As measured, InTi3N (Pm-3m) has a = 4.19 Å (perovskite) and a density of 6.15 g/cm³ (cubic, X-ray density). At the PBEsol level, InTi3N (Pm-3m) shows a lattice constant a of 4.151 Å, a density of 6.327 g/cm³, a mean distance to the nearest neighbour of 2.247 Å, a shortest distance from N to its first shell of neighbours of 2.075 Å and a longest distance from N to its first shell of neighbours of 2.075 Å.